Simulation summary

Sn<sub>2</sub>LiN<sub>3</sub> [Cmc2<sub>1</sub>, orthorhombic] / DFT-HSE06 / formation energy 0.0 eV per atom
Co<sub>3</sub>Mo<sub>2</sub>ScGe<sub>3</sub>(100) slab [Imm2, orthorhombic], non-spin-polarized / r2SCAN+rVV10 / work function 4.5 eV
AlOBr [Pca21] / rev-vdW-DF2 / density 3.35 g/cm³ / energy above competing phases 27 meV/atom
Fe<sub>2</sub>Ti<sub>5</sub>C<sub>5</sub>Sb [P4/mmm, tetragonal], double counting: fixed, bands: r2scan, kelvin: 600 / r2SCAN+DMFT at 600 K with a fixed double counting / magnetic ions' share of the states at the poorer edge of the gap by DMFT, taken as 0 if there is no gap or a wide band sets it 0.00 %